First-principles data

| crystal | symmetry | case | method | work function [eV] |
|---|---|---|---|---|
| (001)-oriented AgPdCaGe2 surface | I-4m2, no. 119 | top layer Ge, then PdAg | r2SCAN | 4.5 |
| (001)-oriented RhPt2Sb surface | P4/mmm, no. 123 | top layer a half-occupied layer of RhSb, then 2 Pt | r2SCAN | 4.2 |
| (0001)-oriented AlB2 surface | P6/mmm, no. 191 | top layer a half-occupied layer of Al, then 2 B | r2SCAN | 4.8 |
| (001)-oriented IrYCa2O6 surface | P21/c, no. 14 | top layer 2 O, then YIr | r2SCAN | 4.0 |
| Ti3GaN | Cmcm | (001) surface, ending in Ti over N | r2SCAN | 3.7 |
| (11-21)-oriented SmLiGe surface | P-62m, no. 189 | top layer a half-occupied layer of Li, then 2 Ge | r2SCAN | 3.3 |
| (01-12)-oriented Cr3N2 surface | R-3c, no. 167 | top layer a half-occupied layer of Cr, then N | r2SCAN | 3.9 |
| (001)-oriented Ni5Pr2B4 surface | C2/m, no. 12 | top layer Ni, then Pr | r2SCAN | 3.1 |
| (110)-oriented Sn13Ru4La3 surface | Pm-3n, no. 223 | top layer a half-occupied layer of Ru2Sn, then 3 Sn | r2SCAN | 4.1 |
| (103)-oriented IrRuSrAs2 surface | I-4m2, no. 119 | top layer Ru, then As | r2SCAN | 3.9 |
| (100)-oriented Co6Zr2B surface | Fm-3m, no. 225 | top layer Co, then 2 Zr | r2SCAN | 4.2 |
| (101)-oriented Cr2BiCaO8 surface | I-4m2, no. 119 | top layer O, then CrO and 2 O | r2SCAN | 6.0 |
| (001)-oriented D022 Al3Ti surface | - | top layer 2 Al, then TiAl | r2SCAN | 4.2 |
| (100)-oriented Zn3Zr3N surface | Fd-3m, no. 227 | top layer Zr, then 2 Zn | r2SCAN | 3.8 |
| Ca3NbO6 | P21/c | (10-2) surface, ending in half a plane of Ca over O | r2SCAN | 4.3 |
| (110)-oriented CdY2Ge2 surface | P4/mbm, no. 127 | top layer Y, then 2 Cd | r2SCAN | 3.4 |
| (0001)-oriented SnCdCa surface | P-62m, no. 189 | top layer Cd3Sn2, then Ca3Sn | r2SCAN | 4.7 |
| (100)-oriented Ti4NiS8 surface | C2/m, no. 12 | top layer a half-occupied layer of S, then a half-occupied layer of Ti, a half-occupied layer of Ti, a half-occupied layer of S and S | r2SCAN | 5.3 |
| Zr13S24 | P-1 | (113) surface, ending in Zr6S12 over Zr7S12 | r2SCAN | 4.5 |
| (10-10)-oriented Ni7B3 surface | P63mc, no. 186 | top layer Ni, then 2 Ni | r2SCAN | 4.9 |
| Nb3Sb | Pm-3n | (100) surface, ending in Nb2Sb over Nb | r2SCAN | 4.0 |
| (100)-oriented Pt11Zr9 surface | I4/m, no. 87 | top layer Zr, then Zr and 2 Pt | r2SCAN | 3.6 |
| (100)-oriented Cu3V2O11 surface | C2/m, no. 12 | top layer O, then 2 O and O | r2SCAN | 7.6 |
| (10-10)-oriented Ir3LaGe2 surface | P6/mmm, no. 191 | top layer a half-occupied layer of LaIr, then Ge | r2SCAN | 3.3 |